First-principles data

At the r²SCAN+rVV10 level, the reaction HF(g) → HF(surface, split or whole) on surface obtained by adsorbing 3.4 HF per nm² on the bare (111) face of bixbyite-structured In$_2$O$_3$ (simulation cell with a 1.78 nm² cross-section parallel to the surface) (remark: not checked against measurements; a rebuilt layer, which a real surface needn't reach) shows a mean reaction energy (from zero up to this coverage) of -1.73 eV and a mean reaction energy (from 1.7 per nm² up to this coverage) of -1.40 eV.
According to r²SCAN+rVV10, the reaction N(surface) + 1/2 O2(g) → O(surface) + 1/2 N2(g) on initially bare TiN(100) after substitution of 2.8 N/nm² by O (simulation cell with a 0.71 nm² cross-section parallel to the surface) (remark: not checked against measurements) has a mean reaction energy (from zero up to this coverage) of -2.01 eV.
According to rev-vdW-DF2//r²SCAN+rVV10, the reaction O(g) → O(surface) on initially bare Ru(0001), after adsorbing 4.0 O per nm² (0.76 nm² cell) (remark: r2SCAN+rVV10 missed its lab check) has a mean reaction energy (from zero up to this coverage) of -6.22 eV.
According to RPBE//r²SCAN+rVV10, the reaction Br(g) → Br(surface) on copper (111) surface, bare before adsorption, with 18.2 × 10¹⁴ Br atoms/cm² adsorbed (simulation cell with a 0.66 nm² cross-section parallel to the surface) (remark: r2SCAN+rVV10 missed its lab check; a rebuilt layer, which a real surface needn't reach) has a mean reaction energy (from zero up to this coverage) of -1.62 eV.
According to r²SCAN+rVV10, the reaction HF(g) → HF(surface, split or whole) on restructured clean m-HfO$_2$(001) after adsorption of 8.5 HF molecules per nm² (simulation cell with a 1.05 nm² cross-section parallel to the surface) (remark: not checked against measurements; a rebuilt layer, which a real surface needn't reach) has a mean reaction energy (from zero up to this coverage) of -2.02 eV and a mean reaction energy (from 5.7 per nm² up to this coverage) of -1.50 eV.
At the r²SCAN+rVV10 level, the reaction HCl(g) → HCl(surface, split or whole) on initially bare α-Al2O3(0001), after adsorbing 15.3 HCl per nm² (1.37 nm² cell) (remark: not checked against measurements; a rebuilt layer, which a real surface needn't reach) shows a mean reaction energy (from zero up to this coverage) of -0.73 eV and a mean reaction energy (from 10.2 per nm² up to this coverage) of 0.38 eV.
According to r²SCAN+rVV10, the reaction 1/2 Br2(g) → Br(surface) on clean NiAl(110) surface after uptake of 4.3 Br atoms/nm² (simulation cell with a 0.92 nm² cross-section parallel to the surface) (remark: this method missed its lab check) has a mean reaction energy (from zero up to this coverage) of -1.96 eV and a mean reaction energy (from 1.1 per nm² up to this coverage) of -1.97 eV.
At the HSE06//r²SCAN+rVV10 level, the reaction HCl(g) → HCl(surface, split or whole) on initially bare (110)-oriented rutile SnO$_2$ after a surface uptake of 7.0 × 10¹⁴ HCl/cm² (simulation cell with a 1.29 nm² cross-section parallel to the surface) (remark: not checked against measurements; a rebuilt layer, which a real surface needn't reach; sensitive to the slab's thickness) shows a mean reaction energy (from zero up to this coverage) of -1.30 eV and a mean reaction energy (from 4.7 per nm² up to this coverage) of -0.29 eV.